Calculated properties

* Sc4Ru5In (space group R-3m, #166): DFT (r2SCAN) incompressibility 158 GPa